Simulation summary

[DFT-r2SCAN] VCoNi2 (space group I-4m2): site-projected magnetic moment of V = -0.79 μB, site-projected magnetic moment of Co = 1.43 μB
[DFT-r2SCAN] PdSrF4 (space group I4/mcm): in-plane (ab) electron effective mass = 3.4 m₀, effective electron mass in the c direction = 1.3 m₀
[r2SCAN+rVV10] BaMnP (space group P4/nmm): net magnetic moment μ = 0.00 μ_B/atom
[DFT-r2SCAN] ZnCaO2 (space group Pna21): B = 73.2 GPa
[DFT-r2SCAN] Ga3Zn4AgBa2 (space group P-4m2): volume-normalized absorption cross section of a small nanosphere in water (400–700 nm) = 18 μm²/μm³, volume-normalized absorption cross section of a small nanosphere in water (700–1350 nm) = 5.6 μm²/μm³
[r2SCAN+U] MnY2SbO7 (space group Imma): density-of-states mass of conduction electrons = 0.73 m₀, conduction-band effective DOS at 300 K = 1.6e+19 per cm³, energy separation to the next conduction band of the same spin = 1.51 eV, E_CBM(opposite spin) − E_CBM = 1.89 eV, hole effective mass = 2.1 m₀, valence-band density-of-states effective mass = 2.8 m₀
[DFT-r2SCAN] Rb2MoO6Se (space group Pnma): second-order elastic constant C44 = 11.1 GPa, second-order elastic constant C55 = 14.0 GPa, second-order elastic constant C66 = 22.9 GPa
[r2SCAN + spin-orbit coupling] C10H8CdN6Se2 (space group P21/c): SOC-induced valence-band spin splitting = 0.00 meV, linear-in-k valence-band spin-splitting parameter = 0.00 eV Å, spin-orbit-induced spin splitting in the conduction band = 0.00 meV, conduction band spin splitting parameter α_c = 0.00 eV Å